| formula | space group | theory | remark | result |
|---|---|---|---|---|
| CuAl3O6 | R3 | r2SCAN | - | largest local moment 1.03 μB; J_s 0.27 T; energy gain of the FM state over the most stable alternative spin configuration 3 meV per magnetic atom |
| Ni3Pd5Ag | Cmmm | r2SCAN | the magnetic order is undecided | largest local moment 1.10 μB; J_s 0.35 T; spin polarization ratio at the Fermi energy (absolute value) 59 %; energy gain of the FM state over the most stable alternative spin configuration 2 meV per magnetic atom |